DFT results

r2SCAN meta-GGA gives LiCaNi2As2 in #164 a computed band gap of 0.00 eV.
r2SCAN meta-GGA gives Fe13Pt3 in #221 a formation energy of -0.16 eV per atom.